Calculated properties

Crystal & Theory & Remark & Adsorption energy from the free atom (negative if bound) [eV] \\
\hline
a single W adatom on Al(111) with Pb in a quarter of its top layer & RPBE & the same calculation in r2SCAN+rVV10 missed its lab check on metal adatoms; the adatom is metastable, as it's lower once it enters or rearranges the surface; the added element's arrangement is assumed & -4.458 \\
single manganese atom on the (100) face of platinum & PBEsol & the same calculation in r2SCAN+rVV10 missed its lab check on metal adatoms & -5.209 \\
single adatom of Fe on a one-layer-thick WS$_2$ sheet & HSE06+D3(BJ)//r²SCAN+rVV10 & the same calculation in r2SCAN+rVV10 missed its lab check on metal adatoms & -0.778 \\
a single Pd adatom on Hf(0001) & r²SCAN+rVV10 & this method missed its lab check on metal adatoms; the slab's magnetism may be an artefact & -5.518 \\
a single F adatom on monolayer 1T-ZrS2 & PBEsol & not checked against measurements & -3.163 \\
isolated Au adatom on H-terminated Ge(100)-(2×1) (one H per dimer atom) & HSE06+D3(BJ)//r²SCAN+rVV10 & the same calculation in r2SCAN+rVV10 missed its lab check on metal adatoms; the adatom is metastable, as it's lower once it enters or rearranges the surface & -2.019 \\
one Pt adatom on strained Cu(110) (ε$_{xx}$ = ε$_{yy}$ = +3%) & RPBE & the same calculation in r2SCAN+rVV10 missed its lab check on metal adatoms; the adatom is metastable, as it's lower once it enters or rearranges the surface & -4.756 \\
a single Mn adatom on Ti(0001) under 3% of biaxial compression & PBEsol & the same calculation in r2SCAN+rVV10 missed its lab check on metal adatoms; the adatom is metastable, as it's lower once it enters or rearranges the surface; probably depends on the cell's size; the program warned about an electronic state; functionals disagree on its spin; the clean slab's structure differs between functionals & -3.870 \\
single zinc atom on the (100) face of iridium & RPBE & the same calculation in r2SCAN+rVV10 missed its lab check on metal adatoms & -2.002 \\
a single Hf adatom on monolayer MoSe2 & rev-vdW-DF2 & the same calculation in r2SCAN+rVV10 missed its lab check on metal adatoms; the adatom is metastable, as it's lower once it enters or rearranges the surface; functionals disagree on its spin & -2.179 \\
single Co adatom on Ru(0001) with 0.25 ML Ir substituted into the top layer & RPBE & the same calculation in r2SCAN+rVV10 missed its lab check on metal adatoms; the added element's arrangement is assumed & -3.482 \\
isolated Zn adatom on F-covered Si(111) (F bound 1:1 to the top-layer Si atoms) & r²SCAN+rVV10 & this method missed its lab check on metal adatoms; an idealized termination & -0.091 \\
single nitrogen adatom on a bare TiC(100) surface & r²SCAN+rVV10 & not checked against measurements & -5.091 \\
single osmium atom on the (110) face of tantalum & PBEsol & the same calculation in r2SCAN+rVV10 missed its lab check on metal adatoms & -8.975 \\
single fluorine atom on the (111) face of rhodium & RPBE & not checked against measurements & -3.298 \\
a single Ir adatom on bare α-quartz SiO2(0001), closed by siloxane bridges & r²SCAN+rVV10 & this method missed its lab check on metal adatoms & -0.986 \\
single antimony adatom supported on monolayer PtS$_2$ in the 1T phase & PBEsol & not checked against measurements; functionals disagree on its spin & -0.944 \\
a single Ge adatom on monolayer 1T-HfS2 & r²SCAN+rVV10 & not checked against measurements; may depend on the cell and k-mesh & -2.024 \\
a single In adatom on Zr(0001) & r²SCAN+rVV10 & this method missed its lab check on metal adatoms; the slab's magnetism may be an artefact & -3.195 \\
single platinum atom on the (100) face of niobium & r²SCAN+rVV10 & this method missed its lab check on metal adatoms & -7.657 \\
single adatom of Mn on a one-layer-thick MoTe$_2$ sheet & PBEsol & the same calculation in r2SCAN+rVV10 missed its lab check on metal adatoms; a closer site of lower spin may have been missed & -1.099 \\
single bismuth atom on the (211) face of tungsten & r²SCAN+rVV10 & this method missed its lab check on metal adatoms; the program warned about an electronic state; the slab's magnetism may be an artefact & -4.854 \\
lone H adatom on W-terminated WC(0001) with nothing else adsorbed & rev-vdW-DF2 & not checked against measurements & -3.450 \\
single oxygen adatom on a bare ZrN(100) surface & RPBE & not checked against measurements; the program warned about an electronic state & -6.182 \\